{"formula": "IrCl(CO)3 adsorbed on Ir(111) precovered with 15.5 Zn per nm²", "case": "1.03 nm² cell", "xc": "optB88-vdW//rev-vdW-DF2", "remark": "the same calculation in rev-vdW-DF2 missed its lab check on clean surfaces; it may split as it lands", "adsorption energy (negative if bound) [eV]": -1.44}
{"formula": "H2O(ads) on Cl-precovered Mo(321) with an Cl areal density of 7.2 × 10^14 cm⁻²", "case": "supercell area of 1.11 nm²", "xc": "rev-vdW-DF2", "remark": "this method missed its lab check on clean surfaces", "adsorption energy (negative if bound) [eV]": -0.68, "change in adsorption energy from the clean surface (positive if weaker) [eV]": 0.17}
{"formula": "adsorbed HCOOH on Rh(111) (cyclopentadienyl precoverage 1.3 nm⁻²)", "case": "supercell area of 1.57 nm²", "xc": "rev-vdW-DF2", "remark": "this method missed its lab check on clean surfaces", "adsorption energy (negative if bound) [eV]": -0.68}
{"formula": "RuO4 on clean monoclinic HfO2(001)", "case": "associative (non-dissociative) adsorption at 0.95 nm⁻²", "xc": "rev-vdW-DF2//r²SCAN+rVV10", "remark": "not checked against measurements; the surface is metastable, as it has a lower form; a bond of the surface opens", "adsorption energy (negative if bound) [eV]": -2.20}
{"formula": "CH3OH* on C2H5-precovered Ru(0001), 5.9 C2H5 nm⁻²", "case": "supercell area of 1.02 nm²", "xc": "rev-vdW-DF2", "remark": "this method missed its lab check on clean surfaces", "adsorption energy (negative if bound) [eV]": -0.32}